{"formula": "As dangling bond (backed by one As, one Ga and one In) with added O near the interface of Al2O3 on As-terminated In0.5Ga0.5As(001)", "case": "0.9 Å inside the In0.5Ga0.5As from interface 1, where its top As-terminated (001) surface meets Al2O3", "xc": "r2SCAN", "remark": "one site in one model; one charge is only metastable; a lower structure may be missing; the passivant also bonds to other atoms; the same calculation in HSE06 missed its lab check", "Et − Ev (+1/0), In0.5Ga0.5As [eV]": -0.31, "Et − Ev (+1/-1), In0.5Ga0.5As [eV]": -0.73, "Et − Ev (0/-1), In0.5Ga0.5As [eV]": -1.16}